NbTa₂C₂ (R3̄m) / DFT (PBEsol) / mean density of states in a window of roughly ±0.2 eV centred on E_F 0.321 states/eV per atom / isotropic shear modulus μ (Hill approximation) 172.4 GPa / Hill-averaged Young's modulus 429.3 GPa / elastic stiffness constant C11 525.0 GPa / elastic stiffness constant C12 124.4 GPa / elastic stiffness constant C13 180.9 GPa
ZrIrGe (P6̄m2) / DFT (r2SCAN) / mean density of states in a window of roughly ±0.2 eV centred on E_F 0.688 states/eV per atom / mean magnitude of the group velocity on the Fermi surface 3.982 10⁵ m/s / isotropically averaged Drude plasma energy 4.798 eV / basal-plane Drude plasma energy ħω_p 4.011 eV / Drude plasma energy ħω_p along the c axis 6.074 eV / orientation-averaged ρλ product 10.62 10⁻¹⁶ Ω m²
MgScIrCu (F4̄3m) / HSE12s / mean density of states in a window of roughly ±0.2 eV centred on E_F 0.419 states/eV per atom / mean magnitude of the group velocity on the Fermi surface 6.000 10⁵ m/s
Ti₂Se (P4/nmm) / revTPSS / mean density of states in a window of roughly ±0.2 eV centred on E_F 0.844 states/eV per atom
RbKCaO2 (I4mm) / DFT (PBEsol) / mean density of states in a window of roughly ±0.2 eV centred on E_F 0.977 states/eV per atom
ordered Sn₀.₅Ge₀.₂₅Si₀.₂₅ (Pmm2), -1.5% axial strain in the [010] direction / rMS-RPBEl / mean density of states in a window of roughly ±0.2 eV centred on E_F 0.044 states/eV per atom / E_strain 2.250 meV/atom / longitudinal stress in uniaxial tension (+) or compression (−) -1.653 GPa
Ag₃Sn (P6₃/mmc) / DFT-LDA / mean density of states in a window of roughly ±0.2 eV centred on E_F 0.275 states/eV per atom
delta-WN, +2% (101̄0) biaxial strain, out-of-plane dimension fixed / r²SCAN+SOC / mean density of states in a window of roughly ±0.2 eV centred on E_F 0.548 states/eV per atom / mean magnitude of the group velocity on the Fermi surface 6.461 10⁵ m/s
TiPtAu₂ (Cmcm) / DFT (PBEsol) / mean density of states in a window of roughly ±0.2 eV centred on E_F 0.728 states/eV per atom / isotropic shear modulus μ (Hill approximation) 64.33 GPa / Hill-averaged Young's modulus 174.3 GPa / ν_VRH 0.355 / polycrystalline longitudinal sound velocity 4.147 km s⁻¹ / transverse sound velocity v_t of the polycrystalline aggregate 1.968 km s⁻¹
TiZn₃Ga₃ (R3̄m) / WC / mean density of states in a window of roughly ±0.2 eV centred on E_F 0.315 states/eV per atom
Ba₂CuO₃ (Immm), +1.5% (001) biaxial strain, out-of-plane dimension fixed / OFR2 / mean density of states in a window of roughly ±0.2 eV centred on E_F 0.118 states/eV per atom
VGe₂ (I4/mmm) / r²SCAN+D3(BJ)-ATM / mean density of states in a window of roughly ±0.2 eV centred on E_F 0.402 states/eV per atom / mean magnitude of the group velocity on the Fermi surface 5.231 10⁵ m/s